Simulation summary

| formula | symmetry | theory | remark | result |
|---|---|---|---|---|
| tetragonal CaMnMo2O8 | No. 119 | HSE | - | calculated Eg (direct) 4.58 eV |
| orthorhombic CsNpSeF2 | No. 63 | HSE | - | calculated band gap 0.0 eV |
| Tb3Al2 | P42/mnm | r²SCAN | 4f moments left out | logarithmic volume derivative of the magnetic moment 0.46; inverse volume compressibility 61.1 GPa |
| orthorhombic V4Ge2C | No. 55 | r²SCAN | - | reflectance at 450 nm 50 %; reflectance at 550 nm 55 %; reflectance at 633 nm 57 %; reflectance at 650 nm 57 % |